Simulation summary

HSE06 gives the point defect $\mathrm{Hf_{i}}$ in monoclinic HfO$_2$ (space group P2$_1$/c) (charge +3, spin 1/2, about C1 symmetry, nucleus: Hf with 7 O at 2.06 to 2.19 Å, 3.28 Å from the atom with the most spin) (remark: hardly checked against measurements for such a metal; the orbital term is left out, and may be large; the isotropic part lacks core polarization) an isotropic hyperfine coupling constant of ¹⁷⁷Hf of 6.18 MHz and a ¹⁷⁷Hf anisotropic hyperfine parameter b (A∥ = a + 2b) of 0.20 MHz.